At the r²SCAN level, substitutional P on the Ni site in amorphous Ni50Zr50 (site average) (remark: a learned potential made the glass) shows a net Bader charge of P of -1.89 e, a QTAIM atomic volume of P of 21.4 Å3, a μ(P) of 0 μB and a first-neighbour distance of the P atom of 2.48 angstrom.